First-principles data

* MnTe [I-4m2], Se substituting for Te, 1 in 16: r²SCAN substitution energy E_sub -0.63 eV